First-principles data

With rSCAN, we obtain for a phosphorus substitutional on carbon (next to 1 Nb and 3 Si) in NbSi₂C₃ (P3m1, trigonal) (on 1 of 12 sublattice sites) (remark: doubtful: it includes the strain energy of another functional's geometry) an energy of substitution of -0.12 eV. Calculations on hafnium titanium vanadium oxide (HfTiV₂O₈) (Immm, orthorhombic) with SevenNet-l3i5 (machine-learned potential) yield a VRH shear modulus G of 89.85 GPa, an aggregate Young's modulus Y (VRH) of 237.5 GPa, a largest normal-mode wavenumber at the simulation cell's Brillouin-zone center of 766.7 cm-1, an energy relative to the composition-weighted average of TiVO₄ and HfVO₄ in their Cmmm forms of -0.163 meV atom⁻¹, an isotropic Poisson ratio (VRH) of 0.322 and a v_L (polycrystal) of 7.707 km s⁻¹. With r2SCAN meta-GGA, we obtain for AlGaInBSb₄ (010) (Cm, monoclinic) (10.7 Å thin film) an ionization potential of 4.87 eV. With HSE06@PBE, we obtain for AlTaO4 (Pbcn) a calculated minimum direct band gap of 5.329 eV. With r2SCAN+D3(BJ)-ATM, we obtain for barium zirconium titanium oxide (Ba₄Zr₃TiO₁₂) (Im3̄m, cubic) a calculated energy band gap of 3.11 eV. With DFT-LDA, we obtain for a sulfur substitutional on nitrogen (site 4 of 4) in Si₂GeN₄ (P2₁/m, monoclinic) (on 1 of 16 sublattice sites) a total magnetization of the cell of 0.944 μB and a largest on-site spin moment of 0.279 μB. With PBE+D3(BJ), we obtain for zirconium tin telluride (ZrSnTe₄) (P3̄m1, trigonal) a density of states N(E) averaged over approximately E_F ± 0.4 eV of 0.423 states/eV per atom. With DFT (PBEsol), we obtain for titanium orthosilicate (I4₁md, tetragonal) a formation enthalpy of -2.91 eV/atom.